First-principles data

Within PBEsol+DMFT at 600 K, paramagnetic, AlVO3 [R3c] (double counting: following, bands: pbesol, kelvin: 600) is found to have a theoretical energy gap of the paramagnetic state from dynamical mean-field theory of 1.1 eV, a largest long-lived local moment of the paramagnet along a single axis from dynamical mean-field theory of 1.96 μ_B and a largest single-axis instantaneous local moment from dynamical mean-field theory of 2.15 μ_B.
Cl$_3$MoO [P$\bar{4}$2$_1$m, No. 113] (double counting: following, bands: pbesol, kelvin: 600) was studied in PBEsol+DMFT at 600 K, paramagnetic, where its theoretical energy gap of the paramagnetic state from dynamical mean-field theory equals 0.4 eV, its largest long-lived local moment of the paramagnet along a single axis from dynamical mean-field theory equals 0.88 μ_B and its largest single-axis instantaneous local moment from dynamical mean-field theory equals 1.72 μ_B.
MgO$_2$V [P4/mmm, No. 123] (double counting: following, bands: r2scan, kelvin: 600) was studied in r²SCAN+DMFT at 600 K, paramagnetic, where its theoretical energy gap of the paramagnetic state from dynamical mean-field theory equals 3.0 eV, its largest long-lived local moment of the paramagnet along a single axis from dynamical mean-field theory equals 2.89 μ_B and its largest single-axis instantaneous local moment from dynamical mean-field theory equals 2.97 μ_B.
BNiSe$_7$Y$_3$ [P6$_3$, No. 173] (double counting: following, bands: pbesol, kelvin: 600) was studied in PBEsol+DMFT at 600 K, paramagnetic, where its theoretical energy gap of the paramagnetic state from dynamical mean-field theory equals 2.0 eV, its largest long-lived local moment of the paramagnet along a single axis from dynamical mean-field theory equals 1.75 μ_B and its largest single-axis instantaneous local moment from dynamical mean-field theory equals 1.84 μ_B.
Fe$_3$O$_5$ [C2/c, No. 15] (double counting: following, bands: pbesol, kelvin: 600) was studied in PBEsol+DMFT at 600 K, paramagnetic, where its theoretical energy gap of the paramagnetic state from dynamical mean-field theory equals 0.0 eV, its largest long-lived local moment of the paramagnet along a single axis from dynamical mean-field theory equals 4.60 μ_B and its largest single-axis instantaneous local moment from dynamical mean-field theory equals 4.64 μ_B.
Fe$_4$MgO$_5$ [P$\bar{1}$, No. 2] (double counting: following, bands: pbesol, kelvin: 600) was studied in PBEsol+DMFT at 600 K, paramagnetic, where its theoretical energy gap of the paramagnetic state from dynamical mean-field theory equals 2.4 eV, its largest long-lived local moment of the paramagnet along a single axis from dynamical mean-field theory equals 3.85 μ_B and its largest single-axis instantaneous local moment from dynamical mean-field theory equals 3.87 μ_B.